{"formula": "NiBrCl2", "sg": "P2/m", "xc": "r²SCAN+rVV10", "remark": "the magnetic order is undecided", "largest atom-resolved magnetic moment [μB]": 1.59, "μ_0M_s [T]": 0.24, "magnetic energy difference ΔE = E_other − E_FM (lowest-energy other order) [meV per magnetic atom]": 0.0}
{"formula": "Ba1 Cu6 O8", "sg": "Cmmm", "xc": "r²SCAN", "largest atom-resolved magnetic moment [μB]": 0.50, "μ_0M_s [T]": 0.00, "absolute value of the spin polarization at E_F [%]": 98, "magnetic energy difference ΔE = E_other − E_FM (lowest-energy other order) [meV per magnetic atom]": -16.6}
{"formula": "Co1 Mg3 Ni2", "sg": "Fd-3m", "xc": "r²SCAN", "largest atom-resolved magnetic moment [μB]": 1.93, "μ_0M_s [T]": 0.00, "absolute value of the spin polarization at E_F [%]": 0.0, "magnetic energy difference ΔE = E_other − E_FM (lowest-energy other order) [meV per magnetic atom]": -7}
{"formula": "Co2 Cs2 O5", "sg": "R-3m", "xc": "HSE06", "largest atom-resolved magnetic moment [μB]": 2.86, "μ_0M_s [T]": 0.00, "magnetic energy difference ΔE = E_other − E_FM (lowest-energy other order) [meV per magnetic atom]": -364}